First-principles data

formula & symmetry & system & theory & remark & result \\
\hline
BaSb2F12 & P-1 & interstitial H & r2SCAN+rVV10 with HSE06 band edges & - & charge-state transition level (0/1+) referenced to the VBM 5.28 eV; donor ionization energy (0/1+) 2.11 eV; acceptor ionization energy (1-/0) 5.39 eV; charge-state transition level (1-/0) under the CBM 2.00 eV \\
HfTiO4 & P2/c & O self-interstitial & r2SCAN with HSE06 band edges & further charges may be stable & charge-state transition level (0/2+) referenced to the VBM 0.90 eV; charge-state transition level (0/2+) under the CBM 3.93 eV; charge-state transition level (2-/0) referenced to the VBM 2.18 eV; charge-state transition level (2-/0) under the CBM 2.65 eV \\